crystal & symmetry & system & functional & remark & result \\
\hline
aqueous equilibrium C6H5O7³⁻ ⇌ C6H4O7⁴⁻ + H⁺ & - & ligand, in any protonation state: citrate & ωB97M-V/SMD//B3LYP-D4 with 12 explicit outer waters & the method's mean absolute error on like measurements is 1.1 log units & pKa at 25 °C 19.9; standard Gibbs energy of reaction at 25 °C 113.5 kJ/mol \\
first transition state in the aqueous cleavage of the Zn-O bond of Zn(OH)(H2O)2-OSn(OH)3 (a cluster model of an oxide of In, Ga, Zn or Sn, such as IGZO or ITO) by HF2⁻ & - & 3 further explicit waters, etchant at 1 mol/L, a path on which the metal first binds the new group; at this point: Zn-F forms & ωB97M-V/SMD//B3LYP-D4 & - & Zn-O Wiberg bond order (bond to the leaving group) 0.18; intrinsic atomic orbital charge on the central Zn 1.57 e; intrinsic atomic orbital charge on the leaving O -1.00 e; Zn-F Wiberg bond order (forming bond) 0.04 \\
gaseous GaH3(C2H4) & - & - & PBE0-D3(BJ) & - & Ga-H distance (centre to ligand) 1.558 Å; Ga-C distance (centre to ligand) 2.576 Å; intrinsic atomic orbital charge on the central Ga 0.33 e; Bader charge on the central Ga 1.14 e \\
clean AlN(11-20) & - & reaction NH3(g) → NH2* + H* (dissociative adsorption; NH2 goes to the Al atom and H to the N atom) at two bonded surface atoms (bare Al and bare N), 1.07 nm² cell & RPBE//r2SCAN+rVV10 & r2SCAN+rVV10 missed its lab check on barriers & activation barrier (from the adsorbed state) 1.22 eV; transition-state energy (relative to the separated reactants) -0.14 eV; reverse barrier 0.88 eV \\
atomic titanium adsorbed on the silicon-terminated (111) surface of C54-phase TiSi2 precovered with 8.8 silicon atoms per square nanometer & - & 1.36 nm² of surface per periodic cell & RPBE//rev-vdW-DF2 & the same calculation in rev-vdW-DF2 missed its lab check on clean surfaces & formation energy (against Ti(s)) -0.63 eV; change in adsorption energy from the clean surface (positive if weaker) -0.35 eV \\
180° ferroelectric domain wall lying in the (11-20) plane of wurtzite MgTe & - & inversion domain wall, armchair type & r2SCAN+rVV10 & - & mean bond length of Mg (inside a domain) 2.789 Å; mean bond length of Mg (at the wall) 2.789 Å; mean bond length of Mg (at the moving wall's transition state) 2.779 Å \\
25 cation% Sc-doped layered hexagonal AlN (buckling suppressed, dopants filling complete columns parallel to c) & - & no applied stress or strain, modeled with an Al36Sc12N48 cell & DFT (PBEsol) & - & lattice constant a 3.391 Å; lattice constant c 4.275 Å \\
amorphous In-Zn mixed oxide with a molar In-to-Zn ratio of 5:1 & - & interstitial H (charge +1) & r2SCAN meta-GGA & not checked against measurements; a learned potential made the glass; without the cell's charged background, about 0.2 eV higher per unit of positive charge; with the core hole its sign may differ & initial-state O 1s binding-energy shift (averaged over the O other than a hydroxyl's within 4 Å of the defect, relative to the same atoms without it, mean over 8 sites) 0.08 eV; initial-state O 1s binding-energy shift (averaged over the O other than a hydroxyl's within 4 Å of the defect, relative to the same atoms without it, lowest of 8 sites) -0.03 eV; initial-state O 1s binding-energy shift (averaged over the O other than a hydroxyl's within 4 Å of the defect, relative to the same atoms without it, highest of 8 sites) 0.15 eV \\
reaction Ru(Me-amd)2* → Ru(Me-amd)* + Me-amd* on Ru(10-11) & - & Me-amd: N,N'-dimethylacetamidinate & r2SCAN+rVV10//rev-vdW-DF2 & this method puts whole depositions too far uphill & reaction energy (each species adsorbed separately) -0.02 eV \\
HN(CH3)2* dissociation to N(CH3)2* + H* over Si-terminated TiSi(210) (lattice constants b < c < a) & - & - & harmonic transition-state theory on RPBE//rev-vdW-DF2 & - & log10 of the forward rate constant in s⁻¹ (200 °C) 3.4; log10 of the forward rate constant in s⁻¹ (300 °C) 5.2; log10 of the forward rate constant in s⁻¹ (400 °C) 6.5; log10 of the backward rate constant in s⁻¹ (300 °C, per site at unit coverages) 9.4; log10 of the reaction probability per collision from the gas (300 °C) -6.9 \\
diamond cubic Si & Fd-3m & Sb on Si's site next to interstitial C, charge +2, spin 1/2, about Cs symmetry, nucleus: Si with 1 C at 1.77 Å and 2 Si at 2.29 Å, 1.77 Å from the atom with the most spin & HSE06 hybrid DFT & the isotropic part lacks core polarization & principal ²⁹Si hyperfine value (smallest in size) 37.9 MHz; principal ²⁹Si hyperfine value (middle in size) 38.0 MHz; principal ²⁹Si hyperfine value (largest in size) 38.6 MHz \\
one Ga atom filling a single Pt vacancy 4.0 Å beneath the Si-terminated (011) facet of PtSi & - & indices refer to a cell with b < a < c & BEEF-vdW on rescaled rev-vdW-DF2 geometries & the same calculation in rev-vdW-DF2 missed its lab check on pure metals & substitution energy (Ga taken from gaseous GaH3 minus 3/2 H2, Pt returned to solid Pt) 1.15 eV \\
gaseous GaMe(NH2) & - & name: amido(methyl)gallium & B2GP-PLYP-D3(BJ)//ωB97X-D3(BJ) & not checked against measurements & vertical ionization energy 7.45 eV; adiabatic ionization energy 6.24 eV; vertical electron affinity 0.70 eV; adiabatic electron affinity 1.12 eV; anion vertical detachment energy 1.41 eV \\
amorphous InGaZnO_x (In/Ga/Zn molar ratio 1/3/2) & - & O atom (bonded to 1 In, 1 Ga and 1 Zn; 1.65 Å from the defect) at interstitial H (charge +1; as a hydroxyl; nearest metals Ga at 2.4 Å, In at 2.7 Å, In at 2.7 Å, Ga at 3.0 Å and Zn at 3.3 Å) & r2SCAN meta-GGA & not checked against measurements; a learned potential made the glass; without the cell's charged background, about 0.2 eV higher per unit of positive charge; with the core hole its sign may differ & initial-state O 1s binding-energy shift (relative to its element's mean in the defect-free film) -0.05 eV; initial-state O 1s binding-energy shift (relative to the same atom without the defect) 0.61 eV \\
V_O at the 180° (010) DW in polar o-phase HfO2 (Pca2_1) & - & Pbca-type wall (tetragonal X_2⁻ mode changes sign, polar layers in register), net charge +1, defect at fractional position (0.25, 0.75, 0.25) of the nonpolar parent, O site with CN = 3, wall area 53 Å² per defect, wall migration by the shift-across path (O crosses the cation plane) & LDA on r2SCAN+rVV10 geometries & not checked against measurements; uncorrected for its images' field, which can attract the wall & barrier for the wall to step through the defect (easier direction) 0.793 eV; barrier for the wall to step through the defect (harder direction) 0.881 eV; highest overall climb for the wall to pass the defect (easier direction) 0.967 eV; highest overall climb for the wall to pass the defect (harder direction) 0.969 eV \\
gaseous InBr3(PMe3) & - & name: tribromo(trimethylphosphine)indium & ωB97M-V without VV10//ωB97X-D3(BJ) & - & dipole moment 8.20 D \\